{"compound": "ordered Sc0.2Ga0.8N", "space_group": "I-4m2", "system": "lattice parameters set to ScAl4N5 values", "method": "B3PW91", "calculated smallest direct gap [eV]": 4.020}
{"compound": "magnesium boronitride", "space_group": "P4/mmm", "system": "under biaxial strain of -2% in the (001) plane", "method": "N12-SX", "calculated smallest direct gap [eV]": 1.879}
{"compound": "ordered CdS0.75Se0.25", "space_group": "I4/mmm", "system": "[100] axis strained uniaxially by +1%", "method": "GGA-PBEsol", "lowest optical phonon at the zone centre (negative if imaginary) [cm⁻¹]": 44.13}
{"compound": "Al3CuNi2Y3", "space_group": "P-62m", "method": "r2SCAN+rVV10", "energy of formation [eV per atom]": -0.56}
{"compound": "NiPt2Zr", "space_group": "P4/mmm", "method": "WC", "density of states within about 0.2 eV of the Fermi level [states/eV per atom]": 0.273, "mean Fermi velocity [10⁵ m/s]": 2.633}
{"compound": "SrAg2P4", "space_group": "I4/mmm", "method": "GGA-PBEsol", "remark": "without LO-TO splitting", "top optical phonon [cm⁻¹]": 486}
{"compound": "δ-Ni2Al3", "space_group": "P-3m1", "method": "GGA-PBEsol", "energy of formation [eV per atom]": -0.63, "experiment": "formation enthalpy -67.5 kcal/mol, or -0.585 eV/atom (298 K)"}
{"compound": "AlGa2In2As5", "space_group": "Imm2", "method": "HSE", "calculated band gap [eV]": 1.08}